First-principles data

hexagonal Al2CuAgO4 (No. 187) ((0001) biaxial strain, ε = -1%) was studied in HSE06, where its calculated minimum direct band gap equals 3.560 eV.
Within GFN1-xTB (tight binding), rhombohedral ordered PbS0.25Se0.5Te0.25 (No. 160) ((11-20) biaxial strain, ε = +3%) (remark: without LO-TO splitting) is found to have a maximum zone-center phonon frequency (no LO-TO splitting) of 267 cm^-1.
Within MACE-MPA-0 (machine-learned potential), tetragonal BSi2As (No. 122) is found to have a C44 of 61.07 GPa, a Poisson's ratio (Voigt–Reuss–Hill average) of 0.267, an empirically predicted hardness HV of 6.560 GPa, a polycrystalline P-wave velocity of 6.116 km/s, a S-wave velocity of the polycrystalline material of 3.449 km/s and a Debye temperature ΘD from the average sound velocity of 452.1 K.
orthorhombic ordered Hg0.25Zn0.75S0.25Te0.75 (No. 38) was studied in r²SCAN, where its electron band mass equals 0.08 m_0.
Within HSE06, tetragonal Al2PdV (No. 123) is found to have a calculated Eg of 0.00 eV.
Mg4S5O3 (R3) was studied in PBEsol, where its polycrystalline P-wave velocity equals 6.838 km/s, its S-wave velocity of the polycrystalline material equals 3.759 km/s and its Debye temperature ΘD from the average sound velocity equals 508.8 K.
Within PBEsol+SOC, YMn2Al2C (P4/mmm) is found to have a mean density of states in a window of roughly ±0.4 eV centred on EF of 0.542 states/eV per atom, a maximum spin magnetic moment on a single atom of 1.029 Bohr magnetons and a largest orbital moment magnitude on any atom of 0.010 Bohr magnetons.
Within r²SCAN, FeAl (Pm-3m) is found to have a length of lattice vector a of 2.851 Å, a density ρ of 5.938 g/cm³ and an average nearest-neighbor distance ⟨dNN⟩ of 2.469 Å. When it is measured, a = 2.9 Å (B2, κ2 phase in aluminium bronze) and the density is 5.6 g/cm³.
Within PBEsol, CuMoO4-III (P-1) (-1.5% biaxial strain in the (010) plane) (remark: not the ground state; doubtful: two programs disagree under PBEsol) is found to have a mean density of states in a window of roughly ±0.4 eV centred on EF of 0.248 states/eV per atom.
Within r2SCAN+D3(BJ), orthorhombic SnCl3Br (No. 31) (under 3 GPa pressure) is found to have a volume of 26.7 Å³ per atom.
tetragonal GaCu2BS4 (No. 82) was studied in PBEsol, where its directional harmonic mean hole mass ⟨1/mh*⟩⁻¹ equals 0.865 m_0, its Hill shear modulus equals 48.42 GPa, its Hill-averaged Young's modulus equals 125.8 GPa, its Γ-point frequency of the computational cell's topmost phonon branch equals 610.1 cm^-1, its E_mix (ref. CuBS2 and CuGaS2, both I-42d) equals 9.103 meV/atom and its Poisson's ratio (Voigt–Reuss–Hill average) equals 0.299.
Within r²SCAN, tetragonal AlCu5Ag2 (No. 139) is found to have a volume of 13.3 Å³ per atom.